First-principles data

U$_{3}$N$_{5}$ in C2/c by r²SCAN -> average volume per atom 14.3 Å3/atom